compound  system  method  remark  ZPE correction to Ea (from the adsorbed state) [eV]  zero-point correction to the apparent activation barrier, measured from the separated reactants [eV]  ZPE correction to the coadsorption energy of the two reactant molecules before reaction [eV]  zero-point energy correction to the reaction energy, from separated reactants to separated products [eV]
amorphous SiO2 slab with an areal density of 4.1 OH per nm²  etch step (*O)2Si(OH)2 + HF(g) + HF(g) → (*O)SiF(OH)2 + *OH + HF(g) (HF breaking the Si-O back bond, with a second HF as the proton's relay), one Si at the site coordinated before the step to O at 1.60, 1.63, 1.64 and 1.64 Å, 1.45 nm² simulation cell  r²SCAN+rVV10  one patch of a glass that a learned potential made; one site of one small amorphous model; the surface is metastable, as it has a lower form  -0.05  0.11  0.16  0.08